Calculated properties

amorphous 1:2:1 indium-gallium-zinc oxide, O atom (of a hydroxyl; neighbours Ga at 2.07 Å (which has 5 O), In at 2.23 Å (6 O), In at 2.25 Å (5 O); H at 0.978 Å; 0.98 Å from the defect) at interstitial H (charge +1; as a hydroxyl; nearest metals Ga at 2.5 Å, In at 2.7 Å, Zn at 2.7 Å, In at 2.9 Å and Ga at 2.9 Å) | HSE06 on r2SCAN geometries (remark: such values missed their lab check; a learned potential made the glass) | ¹⁷O C_Q: -5.86 MHz | η (EFG): 0.33
SiN(CH3)2* dissociation to N(CH3)2* + Si* at the Si-terminated NiSi2(111) surface | harmonic transition-state theory on optB88-vdW//rev-vdW-DF2 (remark: the same calculation in rev-vdW-DF2 missed its lab check on barriers) | 200 °C forward rate constant, log10(k/s⁻¹): 7.3 | 300 °C forward rate constant, log10(k/s⁻¹): 8.3 | 400 °C forward rate constant, log10(k/s⁻¹): 9.1 | log10 of the reverse rate coefficient in s⁻¹ per surface site at 300 °C, for unit coverages of the reacting species: 5.6
BaHg (space group Pm-3m), r2SCAN structure | r2SCAN + spin-orbit coupling | ρ₀λ figure of merit in the constant-mean-free-path approximation: 16.6 ×10⁻¹⁶ Ω m²
a single Cu adatom on one layer of pseudomorphic Al on Ru(0001) | transition-state theory on RPBE with r2SCAN+rVV10's prefactor (remark: not checked against measurements; the added element's arrangement is assumed) | single-path hopping rate in the most favourable direction at 25 °C: 7.9e+10 s⁻¹
reaction Al(CH3CH(CH2)CH3)2(CH3)* → Al(CH3CH(CH2)CH3)2* + CH3* on Al-terminated Al3Ta(110) | harmonic transition-state theory on optB88-vdW//rev-vdW-DF2 (remark: the same calculation in rev-vdW-DF2 missed its lab check on barriers; a bond is so stretched that an adsorbate may be little more than its pieces) | 200 °C forward rate constant, log10(k/s⁻¹): 7.6 | 300 °C forward rate constant, log10(k/s⁻¹): 8.5 | 400 °C forward rate constant, log10(k/s⁻¹): 9.2
SiI3OC(CH3)(CHC(CH3)(O))(a) → SiI2OC(CH3)(CHC(CH3)(O))(a) + I(a) on NiSi (111) with Ni/Si termination | optB88-vdW//rev-vdW-DF2 (remark: not checked against measurements; a lower, chelated state may have been missed) | ΔE of reaction with adsorbates at infinite separation: -1.61 eV
α-cristobalite SiO2(101) with 4.9 Cl per nm², aniline adsorbed, 1.63 nm² cell, gas at 10 Pa | transition-state theory on HSE06-D3(BJ)//r2SCAN+rVV10 (remark: not checked against measurements) | log10(equilibrium coverage) of the molecularly adsorbed species at 250 °C, as a fraction of sites and with reactions neglected: -8.4
cluster of 4 Al atoms on Si(111) with each top Si atom bonded to one CH3, unreacted with the surface | rev-vdW-DF2 (remark: the same calculation in r2SCAN+rVV10 missed its lab check) | energy of the heaped or upright form less the flat-lying form: 0.09 eV
distorted cubic TaN(100), bare, with adsorbed H2S, coverage 0.65 per nm², reacted: split into SH (on Ta) and H (on Ta), 1 S-H bond opened | RPBE (remark: the same calculation in r2SCAN+rVV10 missed its lab check; the thin slab distorts; the surface is metastable, as it has a lower form; other products may be lower) | energy of reactive adsorption from the gas phase, negative for exothermic adsorption: -1.80 eV
amorphous WO3 with 4.1 OH per nm² (a model of tungsten's native oxide), reaction O-H* + Hf(OtBu)4 → O-Hf(OtBu)3* + tBuOH (Hf(OtBu)4 = tetrakis(tert-butoxo)hafnium), 1.46 nm² cell | optB88-vdW//r2SCAN+rVV10 (remark: not checked against measurements; one patch of a glass that a learned potential made) | reaction energy to the adsorbed products, relative to the separated reactants: -2.31 eV | reaction energy to the fully separated products, referenced to the separated reactants: -0.91 eV | desorption energy E_des of the gas-phase product: 1.40 eV
the gas-phase dissociation RuH(CO)3 → Ru(CO)3 + H | PBE0-D3(BJ)//ωB97X-D3(BJ) (remark: not checked against measurements) | dissociation energy at 0 K: 2.58 eV
an isolated pair of neutral Na and Zn atoms, lowest electronic state found, head-on collision, by centre-of-mass energy | scalar-relativistic LDA (remark: not checked against measurements) | distance of closest approach at 1 eV: 2.073 Å | distance of closest approach at 3 eV: 1.774 Å | distance of closest approach at 10 eV: 1.408 Å | distance of closest approach at 30 eV: 1.122 Å | distance of closest approach at 100 eV: 0.868 Å | distance of closest approach at 300 eV: 0.644 Å
glassy Hf2Si2O5N2, reaction Hf-O + H2O → Hf-OH + H-O of one molecule with one Hf-O bond, at one 2.21 Å bond picked for a low transition state, with the attacked Hf bonded to 6 O, and the leaving O to 3 Hf at angles of 99° and 137° to the bond | r2SCAN+rVV10 (remark: this method missed its lab check on reaction energies; a learned potential made the glass; other bonds change too; the search is unsure in glasses with a metal; the attacked bond doesn't fully break) | ΔrG at 25 °C and gas partial pressures of 1 bar each: -1.32 eV | ΔrG at 400 °C and gas partial pressures of 1 bar each: -0.69 eV | ΔrG at 900 °C and gas partial pressures of 1 bar each: 0.09 eV
single N-for-O substitution in an amorphous oxide with cation composition In:Ga:Zn = 1:3:2, at an O site originally bonded to Ga at 1.87 Å, In at 2.07 Å, In at 2.07 Å | DD-PBE0 (remark: a learned potential made the glass; not checked against measurements, and a related check on crystals missed; one site in one model) | energy of reaction of ½N2 with the oxygen vacancy of charge 0 to give a filled site of charge -1 (Fermi level at the bottom of the conduction band, negative if energetically favourable): 0.39 eV | energy of reaction of ½N2 with the oxygen vacancy of charge +2 to give a filled site of charge -1 (Fermi level at the bottom of the conduction band, negative if energetically favourable): -2.12 eV
TiN (100), bare, tricarbonyl(1,3-cyclohexadiene)ruthenium adsorbed on a full inhibitor layer of acetic acid (bound by AcOH → C2H3O2* + ½ H2; 5.6 per nm²), less one molecule per cell,, 1.78 nm² cell, gas at 10 Pa | transition-state theory on r2SCAN+rVV10 (remark: not checked against measurements; with estimated vibrations) | log10(equilibrium coverage) of the molecularly adsorbed species at 250 °C, as a fraction of sites and with reactions neglected: -3.4
amorphous 4:2:3 indium-gallium-zinc oxide, O atom (of a hydroxyl; neighbours In at 2.14 Å (which has 6 O), In at 2.20 Å (6 O); H at 0.983 Å; 0.98 Å from the defect) at interstitial H (charge -1; as a hydroxyl; nearest metals Zn at 2.5 Å, In at 2.5 Å, In at 2.5 Å, In at 2.7 Å and Zn at 2.9 Å) | r2SCAN ΔSCF (remark: a learned potential made the glass; it may ionize in a larger cell; metals trap two of the electrons, and in HSE06 such forms are almost never as stable as charge +1; without the cell's charged background, about 0.2 eV higher per unit of positive charge) | oxygen 1s core-level binding energy minus its mean value in the film without defects: 1.15 eV
monoclinic (P21/c) ZrO2 with La on 6.25% of the cation sites and compensating vacancies on 1.56% of the O sites, stress-free, one quasi-random Zr30La2O63 cell | r²SCAN | orientationally averaged static dielectric constant, clamped cell: 21.1 | smallest principal component of the clamped static dielectric tensor: 17.6 | intermediate principal clamped static permittivity ε^S: 22.2 | maximum principal static dielectric constant, strain-clamped: 23.5
InGaZnO4 (space group P2/m), W on In's site next to a vacancy of In, Ga and Zn ordered in rows, charge +1, spin 1/2, on the In site with 6 O at a mean 2.19 Å and the In site with 6 O at a mean 2.19 Å, about C1 symmetry | DD-PBE0 on HSE06 geometries | integrated spin density summed over all Ga sites: 0.00 electrons | integrated spin density summed over all In sites: -0.01 electrons | integrated spin density summed over all O sites: 1.00 electrons | integrated spin density summed over all W sites: 0.00 electrons | integrated spin density summed over all Zn sites: 0.01 electrons
P21/c ZrO2 with 6.25% of the cations replaced by Ga, charge-balanced by O vacancies at 1.56% site concentration, clamped to the polar phase's (001) plane at -1% biaxial strain, in its own lowest orientation, one quasi-random Zr30Ga2O63 cell | r2SCAN+rVV10 | cell volume per cation: 34.31 Å3 | mean of the two in-plane normal stresses (positive in tension): -4.1 GPa
H2 adsorbed on Al-terminated θ-CuAl2(001) precovered with 2.7 (Cp) per nm², 1.83 nm² cell | rev-vdW-DF2 (remark: this method missed its lab check on clean surfaces; the clean surface's cell may differ in width) | coverage-induced change in adsorption energy from the clean surface (positive if weaker): -0.03 eV
amorphous HfO2 film surface with an areal OH density of 6.7/nm², reaction Ru(EtCp)2 → Ru(EtCp)* + EtCp* (Ru(EtCp)2 = bis(ethylcyclopentadienyl)ruthenium), 1.19 nm² cell | rev-vdW-DF2//r2SCAN+rVV10 (remark: not checked against measurements; one patch of a glass that a learned potential made) | reaction energy to the adsorbed products, relative to the separated reactants: 1.91 eV
β-Si3N4(0001) termination carrying 6.0 OH + 6.0 NH per nm² | r2SCAN on r2SCAN+rVV10 geometries (remark: the surface is metastable, as it has a lower form) | high-frequency dielectric constant along the surface normal at the centre of a thin slab: 4.0
Cu2O(100) with 5.6 bridging OH per nm² (a model of copper's native oxide), reaction [C2H5O]* + Hf(NMe2)4 → NMe2* + [C2H5O]Hf(NMe2)3 (Hf(NMe2)4 = tetrakis(dimethylamido)hafnium) at a full inhibitor layer of ethanol (bound by EtOH + OH* → C2H5O* + H2O; 5.6 per nm²), 1.43 nm² cell, gas at 10 Pa | transition-state theory on rev-vdW-DF2//r2SCAN+rVV10 (remark: not checked against measurements; a higher saddle may lie on the way; from a constrained structure, not a true saddle; with estimated vibrations) | Arrhenius activation energy at 250 °C, relative to the adsorbed state: 2.32 eV | log10 of the rate constant from the adsorbed state in s⁻¹ at 250 °C: -12.4 | log10 of the probability of reaction per gas-surface collision at 250 °C: -27.6
amorphous 2:1:2 indium-gallium-zinc oxide, O atom (bonded to 3 In and 1 Zn at 2.01 to 2.20 Å), defect-free, quenched sample 2 | HSE06 on r2SCAN geometries (remark: such values missed their lab check; a learned potential made the glass) | ¹⁷O C_Q: 0.86 MHz